Calculated properties

Formula	System	Functional	Remark	Result
antimony-doped 2H-MoS₂ (P63/mmc) at a doping concentration of 2.3×10²¹ cm⁻³ (6.25% of S sites)	regular array of neutral impurities in a bulk layered crystal clamped at its undoped r2SCAN+rVV10 lattice	r²SCAN+rVV10	not checked against measurements	mean linear strain ε_lin if the fixed-cell constraint were released 0.862 %; relative change in lattice parameter c on relaxing the cell 1.700 %; lattice strain perpendicular to the c axis upon cell relaxation 0.443 %; dopant lattice expansion coefficient β = (Δa/a)/N 3.74 Å^3; theoretical strain-induced band-gap shift (dopant lattice strain only) 0.084 eV
Zn2SnO4 (P4122) with Sb on 25% of the Sn sites (3.1×10²¹ cm⁻³)	periodic array of neutral dopants, at the undoped r2SCAN lattice	r2SCAN	not checked against measurements	mean linear strain ε_lin if the fixed-cell constraint were released 0.420 %; relative change in lattice parameter c on relaxing the cell 0.343 %; lattice strain perpendicular to the c axis upon cell relaxation 0.459 %; dopant lattice expansion coefficient β = (Δa/a)/N 1.36 Å^3; theoretical strain-induced band-gap shift (dopant lattice strain only) -0.050 eV
cubic BN (F-43m) with a 3.12% Zn fraction on the B sublattice (2.7×10²¹ cm⁻³)	periodically doped with neutral impurities, r2SCAN cell parameters from before doping	r2SCAN	not checked against measurements	mean linear strain ε_lin if the fixed-cell constraint were released 0.853 %; dopant lattice expansion coefficient β = (Δa/a)/N 3.21 Å^3; theoretical strain-induced band-gap shift (dopant lattice strain only) -0.034 eV
4H-SiC (P63mc) with V on 2.78% of the C sites (1.3×10²¹ cm⁻³)	periodic array of neutral dopants, site beside 4 Si (hexagonal), at the undoped r2SCAN lattice, site symmetry m	r2SCAN	not checked against measurements; another form is close in energy, and other methods may prefer it	mean linear strain ε_lin if the fixed-cell constraint were released 0.408 %; relative change in lattice parameter c on relaxing the cell 0.735 %; lattice strain perpendicular to the c axis upon cell relaxation 0.245 %; dopant lattice expansion coefficient β = (Δa/a)/N 3.04 Å^3; theoretical strain-induced band-gap shift (dopant lattice strain only) -0.024 eV
InAlP2 (P-4m2) with Cd on 6.25% of the Al sites (6.8×10²⁰ cm⁻³)	ordered alloy, periodic array of neutral dopants, at the undoped r2SCAN lattice	r2SCAN	not checked against measurements	mean linear strain ε_lin if the fixed-cell constraint were released 0.225 %; relative change in lattice parameter c on relaxing the cell 0.248 %; lattice strain perpendicular to the c axis upon cell relaxation 0.214 %; dopant lattice expansion coefficient β = (Δa/a)/N 3.31 Å^3; theoretical strain-induced band-gap shift (dopant lattice strain only) 0.011 eV
CdTe:In (F-43m, N_In = 2.3×10²⁰ cm⁻³, 1.56% of Cd sites)	ordered neutral dopants, lattice constants fixed at pristine r2SCAN+rVV10 values	r2SCAN	not checked against measurements	mean linear strain ε_lin if the fixed-cell constraint were released 0.114 %; dopant lattice expansion coefficient β = (Δa/a)/N 5.06 Å^3; theoretical strain-induced band-gap shift (dopant lattice strain only) -0.011 eV
SiGe:Zn (F-43m, N_Zn = 7.3×10²⁰ cm⁻³, 3.12% of Ge sites)	ordered alloy host at its undoped r2SCAN lattice constants, with a periodic neutral impurity array	r2SCAN	not checked against measurements	mean linear strain ε_lin if the fixed-cell constraint were released -0.017 %; dopant lattice expansion coefficient β = (Δa/a)/N -0.23 Å^3; theoretical strain-induced band-gap shift (dopant lattice strain only) -0.001 eV
rutile-phase GeO₂ (space group P42/mnm) with 4.17% of the Ge atoms replaced by Si (1.5×10²¹ cm⁻³)	periodically doped with neutral impurities, r2SCAN cell parameters from before doping	r2SCAN	not checked against measurements	mean linear strain ε_lin if the fixed-cell constraint were released -0.234 %; relative change in lattice parameter c on relaxing the cell -0.294 %; lattice strain perpendicular to the c axis upon cell relaxation -0.204 %; dopant lattice expansion coefficient β = (Δa/a)/N -1.57 Å^3; theoretical strain-induced band-gap shift (dopant lattice strain only) 0.101 eV
GaN (P63mc) with Hf on 1.39% of the Ga sites (6.1×10²⁰ cm⁻³)	periodic array of neutral dopants, at the undoped r2SCAN lattice	r2SCAN	not checked against measurements	mean linear strain ε_lin if the fixed-cell constraint were released 0.241 %; relative change in lattice parameter c on relaxing the cell 0.233 %; lattice strain perpendicular to the c axis upon cell relaxation 0.245 %; dopant lattice expansion coefficient β = (Δa/a)/N 3.96 Å^3; theoretical strain-induced band-gap shift (dopant lattice strain only) -0.048 eV
Cl_O-substituted α-Ga₂O₃ (R-3c) at an Cl fraction of 1.04% on the O site, 6.5×10²⁰ cm⁻³	periodically doped with neutral impurities, r2SCAN cell parameters from before doping	r2SCAN	not checked against measurements	mean linear strain ε_lin if the fixed-cell constraint were released 0.388 %; relative change in lattice parameter c on relaxing the cell 0.416 %; lattice strain perpendicular to the c axis upon cell relaxation 0.374 %; dopant lattice expansion coefficient β = (Δa/a)/N 5.99 Å^3; theoretical strain-induced band-gap shift (dopant lattice strain only) -0.130 eV
Na-doped ZnTe (F-43m, 6.25% of Zn sites substituted, 1.1×10²¹ cm⁻³)	ordered neutral dopants, lattice constants fixed at pristine r2SCAN+rVV10 values	r2SCAN	not checked against measurements	mean linear strain ε_lin if the fixed-cell constraint were released 0.544 %; dopant lattice expansion coefficient β = (Δa/a)/N 4.90 Å^3; theoretical strain-induced band-gap shift (dopant lattice strain only) -0.084 eV
Cd-doped SiGe (F-43m, 6.25% of Ge sites substituted, 1.5×10²¹ cm⁻³)	ordered alloy host at its undoped r2SCAN lattice constants, with a periodic neutral impurity array	r2SCAN	not checked against measurements	mean linear strain ε_lin if the fixed-cell constraint were released 0.410 %; dopant lattice expansion coefficient β = (Δa/a)/N 2.80 Å^3; theoretical strain-induced band-gap shift (dopant lattice strain only) 0.019 eV
P6_3mc GaN with a substitutional Hg_Ga concentration of 6.1×10²⁰ cm⁻³ (1.39% of Ga sites)	periodically doped with neutral impurities, r2SCAN cell parameters from before doping	r2SCAN	not checked against measurements	mean linear strain ε_lin if the fixed-cell constraint were released 0.198 %; relative change in lattice parameter c on relaxing the cell 0.285 %; lattice strain perpendicular to the c axis upon cell relaxation 0.155 %; dopant lattice expansion coefficient β = (Δa/a)/N 3.25 Å^3; theoretical strain-induced band-gap shift (dopant lattice strain only) -0.044 eV
Mo_Mg-doped MgZnO₂ (Pmc2_1, 3.12% of Mg sites, 6.6×10^20 cm^-3)	ordered alloy, periodic array of neutral dopants, at the undoped r2SCAN lattice, site symmetry 1	r2SCAN	not checked against measurements; another form is close in energy, and other methods may prefer it	mean linear strain ε_lin if the fixed-cell constraint were released 0.170 %; lattice strain along a if the cell were freed 0.652 %; lattice strain along b if the cell were freed 0.190 %; relative change in lattice parameter c on relaxing the cell -0.330 %; dopant lattice expansion coefficient β = (Δa/a)/N 2.57 Å^3; theoretical strain-induced band-gap shift (dopant lattice strain only) -0.001 eV
substitutionally W-doped Zn₂SnO₄ (P₄₁₂₂) (12.5% of Zn sites, 3.1×10²¹ cm⁻³)	supercell with periodic neutral dopants, first shell 6 O, lattice vectors of the undoped host (r2SCAN), local symmetry 2	r2SCAN	not checked against measurements	mean linear strain ε_lin if the fixed-cell constraint were released 1.123 %; relative change in lattice parameter c on relaxing the cell 1.264 %; lattice strain perpendicular to the c axis upon cell relaxation 1.053 %; dopant lattice expansion coefficient β = (Δa/a)/N 3.64 Å^3; theoretical strain-induced band-gap shift (dopant lattice strain only) -0.144 eV
BAs:Zn (F-43m, N_Zn = 5.7×10²⁰ cm⁻³, 1.56% of B sites)	periodically doped with neutral impurities, r2SCAN cell parameters from before doping	r2SCAN	not checked against measurements	mean linear strain ε_lin if the fixed-cell constraint were released 0.271 %; dopant lattice expansion coefficient β = (Δa/a)/N 4.75 Å^3; theoretical strain-induced band-gap shift (dopant lattice strain only) 0.009 eV